DFT results

crystal  symmetry  method  remark  result
SbO2At  Cmcm  HSE06+D3(BJ)  doubtful  density of states N(E) averaged over approximately E_F ± 0.2 eV 0.153 states/eV per atom
Au2PdW3Hf6  Cmmm  DFT (r2SCAN)  -  ΔE_f -0.30 eV atom⁻¹
ordered Cd1.5Zn0.5SnO3  C2  DD-RSH-CAM  -  calculated minimum vertical band gap 2.764 eV
Ga3PSb2  P3m1  DFT (PBEsol)  without LO-TO splitting  highest phonon wavenumber at q = 0 (without LO–TO splitting) 339 cm^-1